{"compound": "GdLuCu2Si2", "space_group": "P-3m1", "system": "1 + 1 superlattice", "method": "MACE-MPA-0 (machine-learned potential)", "bulk modulus [GPa]": 88}
{"compound": "ordered Cs0.5Rb0.5ZnSb", "space_group": "No. 164", "method": "PET-OMat-S (machine-learned potential)", "bulk modulus [GPa]": 23}
{"compound": "InCdZn2Ca2Ba", "space_group": "No. 160", "system": "(1,1) superlattice", "method": "PET-MAD-S 1.6 (machine-learned potential)", "bulk modulus [GPa]": 30}
{"compound": "ordered Hf1.5Zr1.5Pt2Ni", "space_group": "No. 2", "system": "(2,2) superlattice", "method": "SevenNet-l3i5 (machine-learned potential)", "bulk modulus [GPa]": 148}